Q: What does r2SCAN+rVV10 give for the reaction Ru(tmm)(CO)3 → C7H5O3Ru* + H* (by C-H scission; Ru(tmm)(CO)3 = tricarbonyl(trimethylenemethane)ruthenium) at a full inhibitor layer of pivalic acid (bound by tBuCOOH → C5H9O2* + ½ H2; 3.8 per nm²) on Ru (0001), bare (supercell area of 1.57 nm²) (remark: the inhibitors move aside, over an unknown barrier)?
A: The q_B(reacting Ru, TS) from Bader charge analysis is 0.12 e, the q_B(reacting C, TS) from Bader charge analysis is -0.38 e and the q_B(reacting H, TS) from Bader charge analysis is -0.02 e.